Calculated properties

amorphous HfO2 with 6.7 OH/nm², reaction O-H* + ZnEt2 → O-ZnEt* + C2H6 (ZnEt2 = diethylzinc) at a full inhibitor layer of aniline (bound by aniline + OH* → C6H6N* + H2O; 4.2 per nm²), 1.19 nm² supercell
functional: ωB97M-V//r2SCAN+rVV10
remark: not checked against measurements; one patch of a glass that a learned potential made
ΔETS (vs. separated reactants): 0.78 eV
activation barrier from the adsorbed state: 1.46 eV
ΔETS, inhibited minus uninhibited surface, each at its best site: 1.05 eV
reaction energy from the separated reactants to the adsorbed products: -1.29 eV
reaction energy including product desorption, relative to the separated reactants: -1.22 eV

clean (0001) surface of ruthenium, reaction Ru(acac)2(CO)2 → Ru(acac)2(CO)* + CO* (Ru(acac)2(CO)2 = bis(acetylacetonato)dicarbonylruthenium) at a full inhibitor layer of butanethiol (bound by BuSH → C4H9S* + ½ H2; 5.7 per nm²), 1.57 nm² supercell
functional: rev-vdW-DF2//r2SCAN+rVV10
remark: not checked against measurements; a surface atom is drawn up, over an unknown barrier; from a constrained structure, not a true saddle
ΔETS (vs. separated reactants): 5.60 eV
activation barrier from the adsorbed state: 6.12 eV
ΔETS, inhibited minus uninhibited surface, each at its best site: 8.60 eV